Simulation summary

AuCa₄Cu₃Ga₂ (Cm, No. 8) | r2SCAN | shortest Au–neighbor distance in the first coordination shell 2.661 Å | longest Au–X distance (X = first-shell neighbor) 3.107 Å